DFT results

r2SCAN predicts that an O atom (bonded to 2 In and 1 Ga; 2.56 Å from the defect) at an O vacancy holding two H (charge 0; as two H on metals; the missing O was bonded to 1 In, 1 Ga and 2 Zn; nearest metals In at 1.9 Å, Ga at 2.0 Å, Zn at 2.1 Å, Zn at 2.2 Å and Zn at 3.6 Å) in amorphous mixed oxide of indium, gallium and zinc in the atomic proportions 2:1:1 (remark: not checked against measurements; a learned potential made the glass; with the core hole its sign may differ) has an initial-state O 1s binding-energy shift (relative to its element's mean in the defect-free film) of -0.35 eV and an initial-state O 1s binding-energy shift (relative to the same atom without the defect) of 0.14 eV.

r2SCAN gives an O atom (bonded to 1 In and 2 Ga; to 2 Ga and 1 Zn without the defect; 3.88 Å from the defect) at an O vacancy holding one H (charge -1; as H on metal; the missing O was bonded to 1 In, 1 Ga and 1 Zn; nearest metals Zn at 1.8 Å, In at 2.3 Å, Ga at 2.8 Å, Zn at 3.2 Å and Ga at 3.5 Å) in amorphous mixed oxide of indium, gallium and zinc in the atomic proportions 1:3:2 (remark: not checked against measurements; a learned potential made the glass; metals trap two of the electrons, and in HSE06 such forms are almost never as stable as charge +1; includes a lasting rearrangement of the glass; without the cell's charged background, about 0.2 eV higher per unit of positive charge; with the core hole its sign may differ) an initial-state O 1s binding-energy shift (relative to its element's mean in the defect-free film) of -0.22 eV and an initial-state O 1s binding-energy shift (relative to the same atom without the defect) of -0.24 eV.